| formula | space group | case | theory | result |
|---|---|---|---|---|
| Y3RhO | Pnma | - | PBEsol | resistivity at 300 K 176 μΩ cm |
| LuTiTaO6 | P21/c | - | r2SCAN with the gap of HSE06, with independent particles | film's extinction coefficient k at 193 nm 0.99; film's refractive index n at 193 nm 2.72 |
| Gd2Fe3Ni7 | Cmmm | - | r2SCAN | bulk modulus 145 GPa |
| YHf3O3N3 | R-3 | - | HSE06, on the structure from r2SCAN | electronic permittivity in HSE06 5.32 |
| Cs2Zn3Se4 | Ibam | temperature: 300 | Boltzmann equation in PET-MAD, on a structure that the potential relaxed and DFT didn't | mean lattice thermal conductivity at 300 K by the Boltzmann equation in a learned potential 0.91 W/(m K); lattice thermal conductivity in its best direction at 300 K by the Boltzmann equation in a learned potential 1.07 W/(m K); lattice thermal conductivity in its worst direction at 300 K by the Boltzmann equation in a learned potential 0.65 W/(m K); ratio of the best direction's lattice thermal conductivity to the worst's at 300 K by the Boltzmann equation in a learned potential 1.64; mean lattice thermal conductivity with one isotope of each element at 300 K by the Boltzmann equation in a learned potential 0.92 W/(m K); mean width of the phonons, as a share of their frequency, at 300 K by the Boltzmann equation in a learned potential 2.98 % |
| NaLi2In3Se3S3 | I212121 | - | r2SCAN+rVV10 | shear modulus 13 GPa; Young's modulus 34 GPa |
| Dy3Ga2Sn3 | P-62m | - | r2SCAN | energy above competing phases 9 meV/atom |
| CaMgZn4N4 | P-3m1 | - | r2SCAN | volume 12 Å³ per atom |
| Ba2InUS6 | P21/c | - | r2SCAN | shear modulus 25 GPa; Young's modulus 67 GPa |
| BiGaO3 | R3c | - | HSE06 | net magnetic moment 0.0 μB per atom |
| Ba3FeWMoO9 | P4mm | - | r2SCAN | largest atomic moment 3.63 μB; magnetisation 0.00 T; size of the spin polarisation at Fermi level 0.00 %; lead of parallel spins over the best other order -170 meV per magnetic atom |
| Li3W2O7 | Cmc21 | wavelength: 633, thickness: 10 | r2SCAN+rVV10 | contrast of the reflectance between polarisations at 633 nm 13 points |